First-principles data

crystal	system	method	remark	result
single Rh_Al defect 2.3 Å beneath the Al-terminated (001) surface of θ-CuAl2	-	RPBE on rescaled rev-vdW-DF2 geometries	the same calculation in rev-vdW-DF2 missed its lab check on pure metals	substitution energy (Rh taken from solid Rh, Al returned to solid Al) -0.90 eV; segregation energy (from the like site 4.7 Å deep, negative if this site is favored) -0.01 eV
a Si dangling bond (backed by one Ge, one O and one Si) near the interface of HfO2/SiO2 on Si0.75Ge0.25(001) strained to Si	0.6 Å into the Si0.75Ge0.25 from interface 1, the upper (001) face of Si0.75Ge0.25 against SiO2, total charge 0, reaction: Si-H + HF → Si-F + H2	HISS	one path at one site in one model; not checked against measurements	energy of the initial state relative to the neutral passivated site alone and HF in the gas 0.64 eV; energy of the final state relative to the neutral passivated site alone and HF in the gas -0.95 eV; reaction energy from separated reactants to separated products -1.07 eV
hydroxylated β-Ga2O3(010), with 5.8 terminal OH and 5.8 bridging OH per nm²	reaction O-H* + SnMe4 → O-SnMe3* + CH4 (first ligand exchange), 1.37 nm² cell	r2SCAN+rVV10	not checked against measurements	adsorption energy before reaction (negative if bound) -0.65 eV; reaction energy (from the separated reactants to the separated products) -1.08 eV; reaction energy (from the separated reactants to the separated products, at the best site found) -1.20 eV; reaction energy (from the separated reactants to the adsorbed products, before desorption) -1.30 eV; desorption energy of the gaseous product 0.23 eV
In-Ga-Zn oxide (amorphous, 2:2:1 metal atomic ratio)	In atom (bonded to 5 O; 3.65 Å from the defect) at interstitial H (charge -1; as H on metal; nearest metals Zn at 1.6 Å, In at 2.3 Å, In at 2.6 Å, Ga at 3.4 Å and In at 3.6 Å)	DFT-r2SCAN	not checked against measurements; a learned potential made the glass; usually not the lowest form at this charge; without the cell's charged background, about 0.2 eV higher per unit of positive charge; with the core hole its sign may differ	initial-state In 1s binding-energy shift (relative to its element's mean in the defect-free film) -0.08 eV; initial-state In 1s binding-energy shift (relative to the same atom without the defect) -0.04 eV